InGaZnO4 in a low-density amorphous state at 5.53 g/cm³, In atom (with a share of the trapped electrons; neighbours O at 2.09, 2.12, 2.14 and 2.23 Å; nearest metal In at 2.77 Å; 5.63 Å from the defect) at interstitial H (charge -1; as a hydroxyl; nearest metals Zn at 2.4 Å, Zn at 2.4 Å, Ga at 2.5 Å, In at 2.9 Å and Ga at 2.9 Å)
functional: r2SCAN ΔSCF
remark: not checked against measurements; a learned potential made the glass; metals trap two of the electrons, and in HSE06 such forms are almost never as stable as charge +1; includes a lasting rearrangement of the glass; without the cell's charged background, about 0.2 eV higher per unit of positive charge
core-level In 3d binding-energy shift (relative to its element's mean in the defect-free film): -0.23 eV